We ran r2SCAN+SOC on Pd9AgBi2 (P4/mmm) (at 6 GPa) and found that its volume is 16.0 Å³ per atom.
When monoclinic Sc2Au2Zn3 (C2/m) (ε_biax = -2.4% in the (100) plane) is calculated with PET-OMAD-S (machine-learned potential), the volume is 16.8 Å³ per atom.
When trigonal InAl3As2Sb2 (P3m1) is calculated with rMS-RPBEl, the volume is 28.0 Å³ per atom.
We ran rev-vdW-DF2 on monoclinic HfTa2Te6 (C2/m) (at 2 GPa) and found that its volume is 26.2 Å³ per atom.
When tetragonal V5MoFe4 (P4/mmm) is calculated with PET-OMat-S (machine-learned potential), the volume is 12.5 Å³ per atom.
We ran EAM (force field) on monoclinic TiMo4Co (C2/m) and found that its volume is 15.3 Å³ per atom.
When tetragonal Sr2Co4CuSb3 (P-4m2) is calculated with SevenNet-l3i5 (machine-learned potential), the volume is 19.5 Å³ per atom.
When ScZr7 (Immm) is calculated with MACE-MPA-0 (machine-learned potential), the volume is 23.4 Å³ per atom.